HSE06 on r2SCAN geometries run on a-InGaZnO (In:Ga:Zn = 1:4:1), O atom (bonded to 2 In, 1 Ga and 1 Zn; to 1 In, 1 Ga and 1 Zn without the defect; 3.95 Å from the defect) at interstitial H (charge -1; as H on metal; nearest metals Ga at 1.7 Å, Ga at 1.8 Å, Ga at 2.6 Å, Zn at 2.7 Å and In at 3.1 Å) (remark: such values missed their lab check; a learned potential made the glass; usually not the lowest form at this charge) finished: C_Q (e²qQ/h) of ¹⁷O = 2.60 MHz
r2SCAN with semicore states run on amorphous In-Zn oxide (In:Zn = 2:1), O atom (bonded to 3 In and 1 Zn at 2.12 to 2.30 Å), defect-free, quenched sample 6 (remark: such values missed their lab check; a learned potential made the glass) finished: C_Q (e²qQ/h) of ¹⁷O = 2.12 MHz
DFT-r2SCAN run on a-InGaZnO (In:Ga:Zn = 4:1:1), O atom (bonded to 2 In and 1 Ga; 3.44 Å from the defect) at an O vacancy with one H 4.2 Å away (charge -1; as H on metal; the missing O was bonded to 1 In and 2 Ga; the metals nearest to the vacant site are Zn at 1.7 Å, In at 1.8 Å, In at 2.3 Å, In at 2.4 Å and Ga at 3.5 Å) (remark: such values missed their lab check; a learned potential made the glass; metals trap two of the electrons, and in HSE06 such forms are almost never as stable as charge +1) finished: C_Q (e²qQ/h) of ¹⁷O = 5.41 MHz, quadrupole asymmetry parameter η = 0.16
LAK on r2SCAN geometries run on amorphous In-Ga-Zn oxide (In:Ga:Zn = 5:1:6), O atom (bonded to 3 In and 1 Zn; 2.66 Å from the defect) at an O vacancy with one H 3.2 Å away (charge -1; as H on metal; the missing O was bonded to 1 In, 1 Ga and 1 Zn; the metals nearest to the vacant site are In at 1.7 Å, In at 2.0 Å, In at 2.3 Å, Zn at 2.3 Å and Zn at 3.7 Å) (remark: such values missed their lab check; a learned potential made the glass; the structure isn't a minimum in HSE06; metals trap two of the electrons, and in HSE06 such forms are almost never as stable as charge +1) finished: C_Q (e²qQ/h) of ¹⁷O = 2.30 MHz
LAK on r2SCAN geometries run on amorphous In-Ga-Zn oxide (In:Ga:Zn = 1:3:6), O atom (bonded to 1 Ga and 2 Zn; 2.92 Å from the defect) at interstitial H (charge -1; as H on metal; nearest metals Zn at 1.6 Å, Zn at 1.7 Å, Zn at 2.8 Å, Zn at 2.8 Å and Ga at 2.9 Å) (remark: such values missed their lab check; a learned potential made the glass; usually not the lowest form at this charge; includes a lasting rearrangement of the glass) finished: C_Q (e²qQ/h) of ¹⁷O = 3.23 MHz
LAK on r2SCAN geometries run on a-InGaZnO (In:Ga:Zn = 2:3:1), O atom (of a hydroxyl; neighbours Zn at 2.08 Å (which has 5 O), In at 2.23 Å (6 O), In at 2.28 Å (7 O); H at 0.973 Å; 0.97 Å from the defect) at interstitial H (charge +1; as a hydroxyl; nearest metals Zn at 2.5 Å, In at 2.7 Å, Zn at 2.7 Å, In at 2.8 Å and Ga at 3.1 Å) (remark: such values missed their lab check; a learned potential made the glass; includes a lasting rearrangement of the glass) finished: C_Q (e²qQ/h) of ¹⁷O = -5.26 MHz, quadrupole asymmetry parameter η = 0.18
DFT-r2SCAN run on a-GaZnO (Ga:Zn = 2:1), O atom (bonded to 1 Ga and 2 Zn; 3.44 Å from the defect) at an O vacancy holding one H (charge -1; as H on metal; the missing O was bonded to 3 Ga; nearest metals Ga at 1.6 Å, Ga at 1.7 Å, Ga at 2.2 Å, Zn at 3.3 Å and Ga at 3.5 Å) (remark: such values missed their lab check; a learned potential made the glass; metals trap two of the electrons) finished: C_Q (e²qQ/h) of ¹⁷O = 5.65 MHz, quadrupole asymmetry parameter η = 0.62
r2SCAN with semicore states run on a-InZnO (In:Zn = 5:1), O atom (bonded to 3 In and 1 Zn at 2.07 to 2.20 Å), pristine, quenched model 3 (remark: such values missed their lab check; a learned potential made the glass) finished: C_Q (e²qQ/h) of ¹⁷O = 2.59 MHz
LAK on r2SCAN geometries run on amorphous-phase In2O3, O atom (bonded to 3 In; 1.61 Å from the defect) at interstitial H (charge +1; as a hydroxyl; nearest metals In at 2.5 Å, In at 2.6 Å, In at 2.7 Å, In at 2.8 Å and In at 2.9 Å) (remark: such values missed their lab check; a learned potential made the glass) finished: C_Q (e²qQ/h) of ¹⁷O = 3.09 MHz
r2SCAN with semicore states run on a-InGaO (In:Ga = 1:5), O atom (bonded to 1 In and 2 Ga at 1.98 to 2.08 Å), pristine, quenched model 7 (remark: such values missed their lab check; a learned potential made the glass) finished: C_Q (e²qQ/h) of ¹⁷O = -4.14 MHz
LAK on r2SCAN geometries run on a-GaZnO (Ga:Zn = 5:1), O atom (bonded to 3 Ga at 1.87 to 2.04 Å), pristine, quenched model 5 (remark: such values missed their lab check; a learned potential made the glass) finished: C_Q (e²qQ/h) of ¹⁷O = 4.56 MHz
LAK on r2SCAN geometries run on a-InGaZnO (In:Ga:Zn = 1:2:1), O atom (bonded to 1 In and 2 Ga; 3.99 Å from the defect) at interstitial H (charge -1; as a hydroxyl; nearest metals Zn at 2.5 Å, Ga at 2.5 Å, Ga at 2.6 Å, Zn at 2.9 Å and Ga at 3.1 Å) (remark: such values missed their lab check; a learned potential made the glass; it may ionize in a larger cell; metals trap two of the electrons, and in HSE06 such forms are almost never as stable as charge +1; includes a lasting rearrangement of the glass) finished: C_Q (e²qQ/h) of ¹⁷O = -4.42 MHz
DFT-r2SCAN run on amorphous-phase Ga2O3, O atom (bonded to 3 Ga; 2.86 Å from the defect) at an O vacancy holding two H (charge 0; as two H on metals; the missing O was bonded to 3 Ga; nearest metals Ga at 1.8 Å, Ga at 1.9 Å, Ga at 2.0 Å, Ga at 2.8 Å and Ga at 3.2 Å) (remark: such values missed their lab check; a learned potential made the glass) finished: C_Q (e²qQ/h) of ¹⁷O = 6.67 MHz, quadrupole asymmetry parameter η = 0.36
LAK on r2SCAN geometries run on a-InZnO (In:Zn = 1:1), O atom (bonded to 4 In; 3.24 Å from the defect) at interstitial H (charge -1; as a hydroxyl; nearest metals In at 2.5 Å, In at 2.5 Å, In at 2.7 Å, Zn at 2.8 Å and In at 2.9 Å) (remark: such values missed their lab check; a learned potential made the glass; it may ionize in a larger cell; metals trap two of the electrons, and in HSE06 such forms are almost never as stable as charge +1) finished: C_Q (e²qQ/h) of ¹⁷O = 2.49 MHz
LAK on r2SCAN geometries run on a-InGaO (In:Ga = 3:1), O atom (bonded to 3 In; 3.32 Å from the defect) at interstitial H (charge +1; as a hydroxyl; nearest metals In at 2.6 Å, In at 2.6 Å, In at 2.6 Å, In at 2.8 Å and In at 3.2 Å) (remark: such values missed their lab check; a learned potential made the glass; includes a lasting rearrangement of the glass) finished: C_Q (e²qQ/h) of ¹⁷O = 5.71 MHz
DFT-r2SCAN run on a-InGaO (In:Ga = 1:2), O atom (bonded to 3 In; 3.63 Å from the defect) at interstitial H (charge -1; as a hydroxyl; nearest metals Ga at 2.5 Å, In at 2.7 Å, Ga at 3.1 Å, In at 3.2 Å and Ga at 3.2 Å) (remark: such values missed their lab check; a learned potential made the glass; the structure isn't a minimum in HSE06; metals trap two of the electrons, and in HSE06 such forms are almost never as stable as charge +1; includes a lasting rearrangement of the glass) finished: C_Q (e²qQ/h) of ¹⁷O = 4.58 MHz, quadrupole asymmetry parameter η = 0.60
LAK on r2SCAN geometries run on a-InGaZnO (In:Ga:Zn = 3:2:1), O atom (bonded to 2 In and 2 Ga at 1.88 to 2.39 Å), pristine, quenched model 4 (remark: such values missed their lab check; a learned potential made the glass) finished: C_Q (e²qQ/h) of ¹⁷O = -2.25 MHz
HSE06 on r2SCAN geometries run on a-InGaZnO (In:Ga:Zn = 2:1:2), O atom (bonded to 1 In and 2 Ga; 2.99 Å from the defect) at an O vacancy (charge 0; the missing O was bonded to 2 In and 1 Zn; nearest metals In at 1.7 Å, In at 1.9 Å, Zn at 2.0 Å, Zn at 2.9 Å and Ga at 3.6 Å) (remark: such values missed their lab check; a learned potential made the glass) finished: C_Q (e²qQ/h) of ¹⁷O = 4.45 MHz
HSE06 on r2SCAN geometries run on a-InGaZnO (In:Ga:Zn = 3:1:2), O atom (bonded to 1 In and 2 Zn; 1.46 Å from the defect) at interstitial H (charge -1; as a hydroxyl; nearest metals Ga at 2.3 Å, Zn at 2.5 Å, In at 2.6 Å, In at 2.8 Å and Zn at 2.8 Å) (remark: such values missed their lab check; a learned potential made the glass; it may ionize in a larger cell; metals trap two of the electrons, and in HSE06 such forms are almost never as stable as charge +1) finished: C_Q (e²qQ/h) of ¹⁷O = 3.02 MHz
DFT-r2SCAN run on amorphous Ga-Zn oxide (Ga:Zn = 1:1), O atom (of a hydroxyl; neighbours Zn at 1.96 Å (which has 5 O), Zn at 2.08 Å (4 O); H at 0.970 Å; 0.97 Å from the defect) at interstitial H (charge -1; as a hydroxyl; nearest metals Ga at 2.5 Å, Zn at 2.6 Å, Zn at 2.8 Å, Zn at 2.8 Å and Ga at 3.1 Å) (remark: such values missed their lab check; a learned potential made the glass; metals trap two of the electrons; includes a lasting rearrangement of the glass; the sign means little, as η is near 1) finished: C_Q (e²qQ/h) of ¹⁷O = 6.51 MHz, quadrupole asymmetry parameter η = 0.93
DFT-r2SCAN run on a-InZnO (In:Zn = 1:5), O atom (bonded to 1 In and 3 Zn; 3.81 Å from the defect) at interstitial H (charge -1; as H on metal; nearest metals Zn at 1.6 Å, Zn at 1.6 Å, Zn at 2.6 Å, Zn at 2.7 Å and Zn at 2.9 Å) (remark: such values missed their lab check; a learned potential made the glass; the structure isn't a minimum in HSE06; usually not the lowest form at this charge; includes a lasting rearrangement of the glass) finished: C_Q (e²qQ/h) of ¹⁷O = -1.64 MHz, quadrupole asymmetry parameter η = 0.69
HSE06 on r2SCAN geometries run on a-GaZnO (Ga:Zn = 1:2), O atom (bonded to 3 Zn; 3.07 Å from the defect) at an O vacancy (charge 0; the missing O was bonded to 1 Ga and 3 Zn; nearest metals Zn at 1.7 Å, Zn at 1.8 Å, Zn at 1.9 Å, Ga at 3.0 Å and Zn at 3.2 Å) (remark: such values missed their lab check; a learned potential made the glass; includes a lasting rearrangement of the glass) finished: C_Q (e²qQ/h) of ¹⁷O = 4.59 MHz
HSE06 on r2SCAN geometries run on a-GaZnO (Ga:Zn = 1:5), O atom (bonded to 1 Ga and 3 Zn; 3.54 Å from the defect) at interstitial H (charge +1; as a hydroxyl; nearest metals Zn at 2.4 Å, Zn at 2.5 Å, Zn at 2.6 Å, Zn at 2.8 Å and Zn at 2.8 Å) (remark: such values missed their lab check; a learned potential made the glass) finished: C_Q (e²qQ/h) of ¹⁷O = 2.57 MHz
r2SCAN with semicore states run on amorphous In-Zn oxide (In:Zn = 1:3), O atom (bonded to 1 In and 3 Zn at 1.92 to 2.19 Å), defect-free, quenched sample 6 (remark: such values missed their lab check; a learned potential made the glass) finished: C_Q (e²qQ/h) of ¹⁷O = 2.05 MHz